We ran r2SCAN+D3(BJ) on As₄Se₃Te₃ (space group Cm) (biaxially strained by -3% in the (100) plane) and found that its distance from Se to its farthest first-shell neighbor is 2.912 Å and its strain perpendicular to the (100) plane is 2.644 %.

We ran r2SCAN+D3(BJ) on Sn3S4Se2 (space group C2/m) (-3% uniaxial strain along [010]) and found that its distance from Se to its farthest first-shell neighbor is 2.712 Å and its avg. transverse strain εT is 0.768 %.

When InLiSSe (space group I2₁2₁2₁) (ε_[100] = -1.5%, uniaxial) is calculated with r²SCAN, the distance from Se to its farthest first-shell neighbor is 2.584 Å and the avg. transverse strain εT is 0.541 %.

We ran HSE on AlTlZnSe₃Te (space group P1) (biaxially strained by -1% in the (001) plane) and found that its distance from Se to its farthest first-shell neighbor is 2.689 Å and its strain perpendicular to the (001) plane is 0.967 %.

We ran r²SCAN on CdZnSSe (space group Cm) (under 0.5 GPa pressure) and found that its distance from Se to its farthest first-shell neighbor is 2.651 Å and its ΔV/V is -0.775 %.

We ran r²SCAN on Cd₃PbSe₃Te (space group Pmm2) and found that its distance from Se to its farthest first-shell neighbor is 2.988 Å.

When SnHgCu₂Se₃Te (space group Cm) (biaxially strained by -0.5% in the (010) plane) is calculated with r²SCAN, the distance from Se to its farthest first-shell neighbor is 2.704 Å and the strain perpendicular to the (010) plane is 0.453 %.

We ran r2SCAN+rVV10 on NiPSe3 (space group C2/m) (+3.6% biaxial strain in the (001) plane) (remark: not the ground state) and found that its distance from Se to its farthest first-shell neighbor is 2.236 Å and its strain perpendicular to the (001) plane is -1.629 %.

We ran r2SCAN+rVV10 on α-tin(II) selenide (ε_[100] = +1.6%, uniaxial) and found that its distance from Se to its farthest first-shell neighbor is 2.777 Å and its avg. transverse strain εT is -0.327 %.

When GaIn₃Se₃S (space group Cm) (ε_[001] = +0.5%, uniaxial) is calculated with r2SCAN+D3(BJ), the distance from Se to its farthest first-shell neighbor is 2.658 Å and the avg. transverse strain εT is -0.125 %.

We ran r2SCAN+D3(BJ) on P₂Se (space group P2₁/m) (biaxially strained by +0.75% in the (001) plane) and found that its distance from Se to its farthest first-shell neighbor is 2.320 Å and its strain perpendicular to the (001) plane is -0.365 %.

We ran r²SCAN on gamma-Sr₂GeSe₄ (biaxially strained by -2.25% in the (001) plane) and found that its distance from Se to its farthest first-shell neighbor is 2.375 Å and its strain perpendicular to the (001) plane is 1.622 %.

We ran r2SCAN+D3(BJ) on TiZr₃Se₂Te₆ (space group P2/m) (biaxially strained by -1% in the (001) plane) and found that its distance from Se to its farthest first-shell neighbor is 2.715 Å and its strain perpendicular to the (001) plane is 0.608 %.

We ran r²SCAN on In4SSe (space group C2/m) (-1% biaxial strain in the (001) plane) and found that its distance from Se to its farthest first-shell neighbor is 2.941 Å and its strain perpendicular to the (001) plane is 1.317 %.

When ZnInScSe₃ (space group Cmcm) (biaxially strained by +2% in the (010) plane) is calculated with r²SCAN, the distance from Se to its farthest first-shell neighbor is 2.824 Å and the strain perpendicular to the (010) plane is -1.607 %.

When Cu₂AgFrSe₂ (space group C2/m) (biaxially strained by +1% in the (010) plane) is calculated with r²SCAN, the distance from Se to its farthest first-shell neighbor is 2.541 Å.

We ran r²SCAN on Cd3Hg3Se2Te4 (space group Cm) (+2.4% uniaxial strain along [010]) and found that its distance from Se to its farthest first-shell neighbor is 2.719 Å and its avg. transverse strain εT is -0.855 %.

We ran r2SCAN+D3(BJ) on N₂SeS₂O₂ (space group C2/c) (under 1.5 GPa pressure) and found that its distance from Se to its farthest first-shell neighbor is 1.810 Å and its ΔV/V is -8.558 %.

When alpha-germanium monoselenide (space group Pnma) is calculated with r2SCAN+rVV10, the distance from Se to its farthest first-shell neighbor is 2.561 Å.

We ran HSE on Ag₃CuSi₂Se₆ (space group P1) and found that its distance from Se to its farthest first-shell neighbor is 2.735 Å.

We ran r2SCAN+D3(BJ) on ZrSe3 (space group P21/m) (+2% uniaxial strain along [010]) and found that its distance from Se to its farthest first-shell neighbor is 2.881 Å and its avg. transverse strain εT is -0.469 %.

When Sn₃GeSe₄ (space group Pm) (ε_[010] = -1.5%, uniaxial) is calculated with r2SCAN+rVV10, the distance from Se to its farthest first-shell neighbor is 2.796 Å and the avg. transverse strain εT is 0.678 %.

We ran r²SCAN on β-digallium triselenide (biaxially strained by +1.5% in the (010) plane) and found that its distance from Se to its farthest first-shell neighbor is 2.488 Å and its strain perpendicular to the (010) plane is -0.764 %.

We ran rVV10 on Ti2SSe3 (space group Pm) (-1.5% uniaxial strain along [100]) and found that its distance from Se to its farthest first-shell neighbor is 2.603 Å and its avg. transverse strain εT is 0.202 %.

We ran r²SCAN on Na2LaScSeS3 (space group Pm) (-1% biaxial strain in the (010) plane) and found that its distance from Se to its farthest first-shell neighbor is 3.002 Å and its strain perpendicular to the (010) plane is 0.546 %.

We ran r²SCAN on HgIn₄SeTe₂ (space group P2/m) (under 2 GPa pressure) and found that its distance from Se to its farthest first-shell neighbor is 2.942 Å and its ΔV/V is -4.294 %.

When Y3GaSe2 (space group Immm) is calculated with r²SCAN, the distance from Se to its farthest first-shell neighbor is 2.936 Å.

We ran r2SCAN+D3(BJ) on Zr₃S₃Se₂Te (space group Cm) (biaxially strained by -1.5% in the (001) plane) and found that its distance from Se to its farthest first-shell neighbor is 2.703 Å and its strain perpendicular to the (001) plane is 0.739 %.

We ran r²SCAN on Ca6Se3O2 (space group C2/m) (+1% biaxial strain in the (001) plane) and found that its distance from Se to its farthest first-shell neighbor is 2.929 Å and its strain perpendicular to the (001) plane is -0.545 %.

We ran r²SCAN on Y₆C₃Se₂S (space group C2/m) (biaxially strained by +0.5% in the (001) plane) and found that its distance from Se to its farthest first-shell neighbor is 2.910 Å and its strain perpendicular to the (001) plane is -0.270 %.

We ran r2SCAN+D3(BJ) on monoclinic As2Se3 (space group P21/c) (+1.5% biaxial strain in the (010) plane) and found that its distance from Se to its farthest first-shell neighbor is 2.453 Å and its strain perpendicular to the (010) plane is -0.681 %.

When GaTlSSe (space group C2/m) (ε_[100] = +3%, uniaxial) is calculated with r2SCAN+rVV10, the distance from Se to its farthest first-shell neighbor is 2.816 Å and the avg. transverse strain εT is -2.016 %.